We ran r²SCAN on SnZrS2 (R-3m) (at 2 GPa) and found that its electronic density of states near the Fermi level (within about 0.2 eV) is 0.522 states/eV per atom and its mean Fermi velocity ⟨vF⟩ is 5.793 10⁵ m/s. When InB3P2Sb2 (R3m) is calculated with r²SCAN, the calculated bandgap is 0.2 eV. We ran PBE on In2ScYN4 (Pmmm) and found that its lowest zone-centre optic mode frequency (negative when imaginary) is 92.09 cm^-1. We ran PBE on InSc3N4 (R-3m) (+1.2% uniaxial deformation along [1-100]) and found that its harmonic average of the effective mass of holes over crystal directions is 0.404 mₑ, its E_strain is 1.667 meV/atom and its stress along the uniaxial loading direction (positive for tension) is 3.890 GPa. We ran LDA on ε-titanium(II) hydride (I4/mmm) and found that its electronic density of states near the Fermi level (within about 0.2 eV) is 0.440 states/eV per atom. We ran MACE-MPA-0 (machine-learned potential) on GaInCdTe4 (P222) and found that its bulk modulus B is 27 GPa. When TiHf3CN3 (P4mm) (under biaxial strain of +2% in the (110) plane) is calculated with PBE, the V/N is 12 A^3/atom. We ran PBE on InGaAlN3 (P3m1) (+0.75% biaxial strain in the (0001) plane) and found that its V/N is 13 A^3/atom. When Sr2MgSn2O7 (P-421m) is calculated with PBEsol, the V/N is 17 A^3/atom. When La4Zr3O12 (R-3) (+0.5% biaxial strain in the (0001) plane) is calculated with PBEsol, the strain along the (0001) plane normal is -0.503 %. When GaInSc2O6 (R-3) (ordered R-3 structure with 0% unlike-atom pairs) is calculated with MACE-MPA-0 (machine-learned potential), the V/N is 12 A^3/atom. We ran PBEsol on HgCdMg3SSe4 (Pm) (under biaxial strain of -1.2% in the (001) plane) and found that its a-axis lattice constant is 7.203 Å, its unit cell dimension b is 4.176 Å, its lattice parameter c is 17.45 Å, its theoretical density is 4.685 g/cc, its mean NN distance is 2.539 Å and its minimum distance from Cd to its nearest neighbors is 2.558 Å. We ran PBEsol on TaPb2LuO6 (R3) and found that its lowest zone-centre optic mode frequency (negative when imaginary) is 52.05 cm^-1. We ran MACE-MPA-0+D3(BJ) (machine-learned potential) on NbBiLi2O6 (R-3) (remark: without LO-TO splitting) and found that its top zone-centre optical mode is 730 cm^-1. We ran r2SCAN+D4 on Al2SeS (P-6m2) and found that its harmonic average of the effective mass of holes over crystal directions is 0.541 mₑ. We ran PBE on Y4PSe3 (Pm-3m) and found that its V/N is 24 A^3/atom.